Calculated properties

[r²SCAN+rVV10] ClF3 adsorbed on dried amorphous SiO2, with strained, exposed Si and 1.4 free OH per nm², coverage 0.69 per nm², reacted: split into OFCl (with O from the surface, unbound) and 2 × F (on Si), 2 Cl-F bonds opened (remark: this method missed its lab check; one small patch, and a learned potential made the glass; the surface is metastable, as it has a lower form; other products may be lower): reactive adsorption energy from the gas (negative if exothermic) = -4.51 eV
[RPBE-D3//r²SCAN+rVV10] HCl adsorbed on hydroxylated α-Al2O3(1-102), with 4.1 terminal OH and 4.1 bridging OH per nm², coverage 0.82 per nm², reacted: split into Cl (on Al) and H (on O), 1 Cl-H bond opened (remark: not checked against measurements): reactive adsorption energy from the gas (negative if exothermic) = -1.84 eV
[r²SCAN+rVV10] F2 adsorbed on clean Si(100)-(2×2), primitive cell, buckled dimers, coverage 0.85 per nm², reacted: split into 2 × F (on Si), 1 F-F bond opened (remark: this method missed its lab check): reactive adsorption energy from the gas (negative if exothermic) = -9.72 eV
[RPBE] OH adsorbed on bare Ti(0001), coverage 0.84 per nm², reacted: split into O (on Ti) and H (on Ti), 1 O-H bond opened (remark: the same calculation in r2SCAN+rVV10 missed its lab check; the slab's magnetism is unchecked; other products may be lower): reactive adsorption energy from the gas (negative if exothermic) = -6.59 eV
[vdW-DF2] B2H6/(2×2)-O/Ru(0001) with a quarter monolayer of hcp-site O, coverage 0.99 per nm², reacted: split into B2H5 (on Ru) and H (on Ru), 2 B-H bonds opened (remark: not checked against measurements; other products may be lower): reactive adsorption energy from the gas (negative if exothermic) = -0.18 eV
[r²SCAN+rVV10] GaMe3 adsorbed on bare rutile TiO2(110), coverage 0.87 per nm², reacted: split into GaC2H6 (on O) and CH3 (on O), 1 Ga-C bond opened (remark: not checked against measurements; electrons probably enter the slab's conduction band, so it's sensitive to the cell and method; depends on the slab's thickness; other products may be lower): reactive adsorption energy from the gas (negative if exothermic) = -1.44 eV
[HSE06-D3//r²SCAN+rVV10] 1,3-dimethylimidazol-2-ylidene adsorbed on Si0.5Ge0.5(100)-(2×1), with one H on each dimer atom, coverage 0.82 per nm², reacted: C5H9N2 (with H from the surface, unbound) (remark: not checked against measurements; one random arrangement of the alloy; other products may be lower): reactive adsorption energy from the gas (negative if exothermic) = -1.23 eV
[HSE06-D3//r²SCAN+rVV10] SiCl4 adsorbed on bare rutile SnO2(110), coverage 0.78 per nm², reacted: split into SiCl3 (on O and Sn) and Cl (on Sn), 1 Si-Cl bond opened (remark: not checked against measurements; depends on the slab's thickness; other products may be lower): reactive adsorption energy from the gas (negative if exothermic) = -3.07 eV